DFT results

Within LDA, In2S [R-3m] is found to have a DOS within ~0.4 eV of E_F of 0.346 states/eV per atom.
The (11-20) surface of MgPb3SnS5 [R3m] (4.0 Å film) was studied in HSE06, where its calculated E_g^dir equals 2.615 eV.
Within MS0, SrPt2Si (11-20) [P6_222] (7.2 Å thick) is found to have a DOS within ~0.2 eV of E_F of 0.480 states/eV per atom.
YInV2O8 [I-4m2] was studied in PET-MAD-S 1.6 (machine-learned potential), where its mean atomic volume equals 12.8 Å3/atom.
Be substituting for Ge (site 2 of 2) in Ge3N4 [P31c] (1 in 12) was studied in r2SCAN, where its lattice parameter along the a axis equals 8.212 Å, its lattice constant c equals 5.882 Å, its ⟨d⟩ from the doped site to its 4 NNs equals 1.747 Å and its lattice volume change on a per-atom basis equals -1.355 %.
Within PBEsol, the (100) surface of Hf3RhCo2 [Cmmm] (4.5 Å film) is found to have a γ_surf of 1.71 J/m^2.
NbCoAs [Pnma] was studied in r2SCAN, where its DOS within ~0.4 eV of E_F equals 0.726 states/eV per atom.
The (010) surface of Bi3PS3 [P21/m] (10.2 Å film) was studied in HSE06 (remark: doubtful: it includes the strain energy of another functional's geometry), where its γ_surf equals 0.48 J/m^2.
Neutral Pt on the Hf site (Pt_{Hf}) (site 1 of 2) in Hf3FePt12 [P4/mmm] (32-atom supercell) was studied in r²SCAN+rVV10 (remark: doubtful), where its net μ_spin per cell equals 10.63 μ_B.
Mo substituting for Nb in Mg3Nb6O11 [P-3m1] (1 in 12) was studied in vdW-DF-cx (remark: doubtful: it includes the strain energy of another functional's geometry), where its substitution energy equals 1.35 eV.
A substitutional Au impurity at the Cu site (Au_{Cu}) in Li2CuRhO4 [P2/m] (1/4 substitution) was studied in optB86b-vdW, where its DOS within ~0.4 eV of E_F equals 0.438 states/eV per atom, its degree of spin polarisation around E_F equals -13.94 %, its net μ_spin per cell equals 3.855 μ_B and its maximum site-projected spin moment equals 0.513 μ_B.
A substitutional As impurity at the P site (As_{P}) in Hf2PSe [R3m] (25% As-doped) was studied in LDA, where its DOS within ~0.4 eV of E_F equals 0.569 states/eV per atom.
Within PET-OMat-S (machine-learned potential), TaCo2Al5 [I4/mmm] is found to have a frequency of the lowest Γ-point optical mode (negative values denote imaginary frequencies) of 127.4 cm^-1.
Cu4Zn2SiGeS4Te4 [Amm2] was studied in r2SCAN, where its ρ_calc equals 5.222 g/cm^3, its avg. NN distance r_NN equals 2.354 Å, its lattice parameter along the a axis equals 7.887 Å, its cell parameter along the b axis equals 8.074 Å, its lattice constant c equals 11.23 Å and its average distance from Ge to its 4 nearest neighbors equals 2.444 Å.
Within HSE06, a substitutional Al impurity at the Si site (Al_{Si}) (next to 2 Ge and 2 Si) in GeSi2 [P2/m] (1/16 substitution) (remark: doubtful: it includes the strain energy of another functional's geometry) is found to have a substitution energy of 0.92 eV.
S substituting for O (next to 1 Ca, 1 Te and 1 Zr) in CaZr2TeO8 [Cmmm] (1 in 16) was studied in SevenNet-0+D3(BJ) (machine-learned potential), where its substitution energy equals 3.38 eV.
Within BEEF-vdW, GdPdSb [P6_3mc] (remark: doubtful: it includes the strain energy of another functional's geometry) is found to have a formation enthalpy of -1.02 eV atom⁻¹.
Within r2SCAN, Nb8Ir (110) [I4/mmm] (6.8 Å thick) is found to have an avg. NN distance r_NN of 2.765 Å, a film thickness t from the outermost nuclear positions of 4.468 Å and a shortest interatomic distance d_min of 2.758 Å.
Within r2SCAN, YPdAs [Pnma] is found to have a formation enthalpy of -1.33 eV atom⁻¹.
Cd5ZnS4Te2 [Pmm2] was studied in PBEsol, where its conduction-band effective mass equals 0.08 m₀.
Within HSE06, Ni3Ge4 (001) [C2/m] (4.7 Å thick) is found to have a DOS within ~0.2 eV of E_F of 0.483 states/eV per atom.
InAl5N3P3 [P3m1] was studied in r2SCAN, where its lattice parameter along the a axis equals 3.541 Å and its lattice constant c equals 17.26 Å.
Within PBEsol, Co2PdNi2 (110) [I4/mmm] (5.4 Å thick) is found to have a total magnetic moment per atom of 1.12 μ_B/atom.
CsHS2O7 [P-1] was studied in r2SCAN, where its formation enthalpy equals -1.53 eV atom⁻¹.
Within HSEsol+SOC, the (100) surface of CsHIF7 [P-1] (10.2 Å film) is found to have a conduction band minimum below the vacuum level of 2.78 eV.
Si2GeSn [P-4m2] was studied in PBEsol, where its lattice parameter along the a axis equals 4.073 Å and its lattice constant c equals 5.792 Å.
The (100) surface of In5GaP6 [C2] (6.2 Å film) was studied in MS0, where its calculated E_g^dir equals 1.035 eV.
RbMg4As3 [P4/mmm] was studied in LDA, where its calculated energy band gap equals 1.17 eV.
Within r2SCAN, Lu substituting for Sc (next to 6 Ag, 2 Bi and 6 Sc) in Sc6Ag5Bi [C2/m] (1 in 12) is found to have a substitution energy of 0.01 eV.
Zr2Ni2GaSb (110) [I-42d] (8.4 Å thick) was studied in r2SCAN, where its γ_surf equals 1.96 J/m^2.
A substitutional Y impurity at the Hf site (Y_{Hf}) in HfGeO4 [P4/nbm] (1/8 substitution) was studied in r2SCAN (remark: doubtful), where its substitution energy equals 2.21 eV.
Fr2TlAlF6 (110) [Fm-3m] (12.9 Å thick) was studied in r²SCAN+D3(BJ), where its conduction band minimum below the vacuum level equals 1.71 eV.